DFT results

When a surface Hf atom (bonded to 6 O, and to N of the adsorbate; 1.8 Å below the adsorbate-free surface's top heavy atom; one of 2 alike) beside reacted Hf(NMe2)4 (split into C6H18HfN3 (on Hf and O) and C2H7N (with H from the slab, with no bond to the surface)) on hydroxyl-covered monoclinic HfO2(-111) with OH densities of 2.3 nm⁻² (terminal) and 2.3 nm⁻² (bridging) (0.76 nm⁻² coverage) is calculated with HSE06 ΔSCF on r²SCAN+rVV10 geometries (remark: its lab check passed, but had no case like this; its calibration, in a metal, may not carry over; other products may be lower; less sure for a transition metal in a compound), the core-level Hf 4f7/2 binding energy (from the vacuum level of the adsorbate-free surface, calibrated to one measured line) is 21.30 eV.